{"formula": "(010)-oriented CsNa2H3 surface", "sg": "Immm", "case": "film 9.5 angstroms in thickness", "xc": "HSE", "CBM depth below vacuum [eV]": 0.7}
{"formula": "(0001)-oriented FeCu2Al4 surface", "sg": "R-3m", "case": "film 19.7 angstroms in thickness", "xc": "WC", "near-Fermi-level density of states (DOS, window half-width ≈ 0.2 eV) [states/eV per atom]": 0.431, "spin polarisation near the Fermi level [%]": 20.48, "maximum local spin moment [Bohr magnetons]": 0.630}
{"formula": "CoAu3Cu2Sn6", "sg": "C2/m", "case": "(100) surface, 19.4 Å film", "xc": "HSE", "remark": "doubtful: it includes the strain energy of another functional's geometry", "surface formation energy [J m⁻²]": 0.9}
{"formula": "Lu2ZrO5", "sg": "Cmcm", "case": "(010) surface, 10.9 Å film", "xc": "r²SCAN", "theoretical electronic band gap [eV]": 3.5}
{"formula": "hexagonal ZnSe", "case": "Mn_Zn, substituted fraction x = 1/18", "xc": "r²SCAN", "net spin magnetization integrated over the cell [Bohr magnetons]": 5, "maximum local spin moment [Bohr magnetons]": 4.413}
{"formula": "W3Mo3Cr2N8", "sg": "P3m1", "xc": "HSE", "near-Fermi-level density of states (DOS, window half-width ≈ 0.4 eV) [states/eV per atom]": 0.331}
{"formula": "MoRu2", "sg": "P3m1", "case": "Mn_Mo (site 2 of 4), 25% Mn-doped", "xc": "GGA-PBEsol", "near-Fermi-level density of states (DOS, window half-width ≈ 0.4 eV) [states/eV per atom]": 0.925}
{"formula": "SnC", "sg": "P3m1", "xc": "r²SCAN", "theoretical largest energy gap near the Fermi level [eV]": 1.044, "theoretical E_LUMO − E_HOMO [eV]": 1.044}